First-principles data

Y2FeRu3As2P2 (space group C2) was studied in HISS+SOC, where its volume equals 16 Å³ per atom.
Within r2SCAN meta-GGA, Fe6InGaB (space group #174) is found to have a volume of 13 Å³ per atom.
Within DFT (PBEsol), ScTi5Zn7 (space group R3m) is found to have a volume of 15 Å³ per atom.
Within r2SCAN meta-GGA, PrCu2Si2 (space group #139) is found to have a volume of 16 Å³ per atom.
V6Hg2N (space group #123) was studied in SevenNet-0 (machine-learned potential), where its volume equals 14 Å³ per atom.
Nb2W2Mo3 (space group C2/m) was studied in PET-OMat-S (machine-learned potential), where its volume equals 17 Å³ per atom.
Within r2SCAN+rVV10, HfMnIr2 (space group Fm-3m) is found to have a volume of 16 Å³ per atom.
ordered ZnSe0.4Te0.6 (space group #44) was studied in HSE06 hybrid DFT, where its volume equals 27 Å³ per atom.